{"compound": "Au4In", "space_group": "C2/m", "system": "neutral N interstitial, 30-atom cell, In-rich", "method": "SevenNet-l3i5 (machine-learned potential)", "formation enthalpy [eV]": 2.75}
{"compound": "AlGa3Sb2As2", "space_group": "Amm2", "method": "LDA", "remark": "doubtful: it includes the strain energy of another functional's geometry", "E_form [eV per atom]": -0.13}
{"compound": "Ba2O(100) slab", "space_group": "P4/nmm", "system": "thickness t = 5.1 Å", "method": "HSE06", "remark": "doubtful: it includes the strain energy of another functional's geometry", "surface energy σ [J m⁻²]": 0.21}
{"compound": "Sr4CuAg3Zn2", "space_group": "Cm", "method": "r2SCAN", "B0 [GPa]": 36}
{"compound": "Cs3PS3", "space_group": "R3m", "method": "SG4", "theoretical width of the largest electronic gap close to EF [eV]": 2.444, "theoretical gap between the highest occupied and lowest unoccupied levels [eV]": 2.444}
{"compound": "PtAg(10-11) slab", "space_group": "P-3m1", "system": "thickness t = 9.3 Å", "method": "N12", "theoretical band gap Eg [eV]": 0.00}
{"compound": "Sc3Ru2In3", "space_group": "P31m", "system": "neutral interstitial In (In_i), pure-element reservoirs, 24-atom supercell", "method": "r2SCAN", "formation enthalpy [eV]": 1.59}
{"compound": "ZrFe4SiGe", "space_group": "Cmmm", "method": "rMS-RPBEl", "DOS within ~0.4 eV of EF [states/eV per atom]": 0.707, "spin polarisation of the electronic states near the Fermi level [%]": -7.89, "largest single-site spin moment (m_max) [μB]": 1.184}
{"compound": "GeAsSe", "system": "Te dopant on an As site (TeAs) in a sheet, on 1 of 12 sublattice sites", "method": "PBEsol", "workfunction [eV]": 4.10}
{"compound": "Cu3Ga3S4O2", "space_group": "P-1", "method": "HSE06", "theoretical band gap Eg [eV]": 2.09}
{"compound": "Sr2Fe2OSe2F2(100) slab", "space_group": "I4/mmm", "system": "thickness t = 8.0 Å", "method": "PBEsol", "net magnetic moment μ [μB/atom]": 0.77}
{"compound": "TiMoSi(10-10) slab", "space_group": "P-62m", "system": "thickness t = 17.8 Å", "method": "HSE06", "DOS within ~0.2 eV of EF [states/eV per atom]": 0.502}